LDA predicts that the (10-10) surface of hcp Sc (space group P63/mmc) (17.2 Å film) has an electronic DOS in a window of about ±0.2 eV centered on the Fermi energy of 2.047 states/eV per atom.
r²SCAN predicts that WMoAl10 (space group P312) has an electronic DOS in a window of about ±0.4 eV centered on the Fermi energy of 0.171 states/eV per atom.
PBE predicts that a (001) film of Co (about 14 Å thick, with Ni for the outermost Co) has a total magnetic moment per atom of 1.38 μ_B/atom.
LDA predicts that an ultrathin sheet of MoPI (space group P63mc) (2L) (remark: doubtful) has a work function φ of 3.52 eV.
PBE predicts that Sb substituting for As (site 4 of 6) in InGa2Al3As6 (space group P1) (1 in 12) has a calculated widest band gap in the vicinity of the Fermi level of 0.499 eV and a calculated highest occupied to lowest unoccupied eigenvalue gap of 0.499 eV.
PBE predicts that MoGeSi (space group Pmn21) has an a of 3.410 Å, a length of lattice vector b of 6.248 Å and a c-axis length of 8.523 Å.
PBE gives the (100) surface of Ag2CuSn (space group Pmn21) (6.9 Å film) a work function φ of 4.45 eV.
SevenNet-l3i5+D3(BJ) (machine-learned potential) gives In6Te4SeS (space group Cm) a ΔH_f of -0.35 eV/atom.